DFT results

Within r²SCAN, Y11Al20WO48 (F222) is found to have a largest local moment of 1.60 μB and a magnetisation μ_0M of 0.04 T.
Within r2SCAN+U, Na2MgCrF7 (Imma) (remark: the magnetic order is undecided) is found to have a largest local moment of 2.41 μB, a magnetisation μ_0M of 0.26 T and an E(lowest non-FM order) − E(FM) of 0.0 meV per magnetic atom.
Within r2SCAN+rVV10, VGa15Bi8P8 (C2) is found to have a largest local moment of 1.88 μB, a magnetisation μ_0M of 0.00 T and an E(lowest non-FM order) − E(FM) of -4 meV per magnetic atom.
CeAgZnAs2 (#156) was studied in r2SCAN+rVV10, where its largest local moment equals 1.02 μB, its magnetisation μ_0M equals 0.00 T and its E(lowest non-FM order) − E(FM) equals -2 meV per magnetic atom.
Ti12Sn3O30(NO2) (#5) was studied in r2SCANh (remark: the magnetic order is undecided), where its largest local moment equals 0.21 μB and its magnetisation μ_0M equals 0.02 T.
trilayer nickelate La4Ni3O8 was studied in r2SCAN+U, where its largest local moment equals 1.39 μB, its magnetisation μ_0M equals 0.00 T and its E(lowest non-FM order) − E(FM) equals -64 meV per magnetic atom.
Eu5Al9 (R-3m) was studied in r²SCAN (remark: the magnetic order is undecided), where its largest local moment equals 6.95 μB, its magnetisation μ_0M equals 0.00 T, its Fermi-level spin polarization magnitude equals 0.00 % and its E(lowest non-FM order) − E(FM) equals -2 meV per magnetic atom.
Dy3CrO6 (#148) was studied in r²SCAN (remark: 4f moments left out; the magnetic order is undecided), where its largest local moment equals 2.49 μB, its magnetisation μ_0M equals 0.00 T and its E(lowest non-FM order) − E(FM) equals 0.0 meV per magnetic atom.
Within r²SCAN, MnN (#216) is found to have a largest local moment of 2.85 μB, a magnetisation μ_0M of 0.00 T, a Fermi-level spin polarization magnitude of 0.00 % and an E(lowest non-FM order) − E(FM) of -152 meV per magnetic atom. As measured, MnN (θ, tetragonally distorted rocksalt, I4/mmm) has an ordered moment of 3.3 μB (for Mn, 298 K, neutron powder diffraction).
Within r2SCAN+U, Ba3YCr4(PO4)8 (#5) (remark: the magnetic order is undecided) is found to have a largest local moment of 2.28 μB, a magnetisation μ_0M of 0.17 T and an E(lowest non-FM order) − E(FM) of 0.0 meV per magnetic atom.
Ga11WSe30 (P1) was studied in r2SCAN+rVV10 (remark: the magnetic order is undecided), where its largest local moment equals 0.49 μB, its magnetisation μ_0M equals 0.01 T and its E(lowest non-FM order) − E(FM) equals 0.0 meV per magnetic atom.
Mn9Co7 (#221) was studied in r²SCAN, where its largest local moment equals 3.38 μB, its magnetisation μ_0M equals 1.86 T, its Fermi-level spin polarization magnitude equals 84 % and its E(lowest non-FM order) − E(FM) equals -100 meV per magnetic atom.
K7Ca8PbBi8Cl48 (#2) was studied in HSEsol (remark: the magnetic order is undecided), where its largest local moment equals 0.28 μB and its magnetisation μ_0M equals 0.01 T.
Within r2SCAN+rVV10, La2EuO3 (#164) (remark: the magnetic order is undecided) is found to have a largest local moment of 6.60 μB, a magnetisation μ_0M of 0.82 T, a Fermi-level spin polarization magnitude of 9 % and an E(lowest non-FM order) − E(FM) of 2 meV per magnetic atom.
Y7TiNb8O32 (#5) was studied in r2SCANh (remark: the magnetic order is undecided), where its largest local moment equals 0.78 μB and its magnetisation μ_0M equals 0.02 T.
Within r2SCAN+rVV10, orthorhombic HoMnO3 (remark: 4f moments left out) is found to have a largest local moment of 3.23 μB, a magnetisation μ_0M of 0.00 T and an E(lowest non-FM order) − E(FM) of -7 meV per magnetic atom.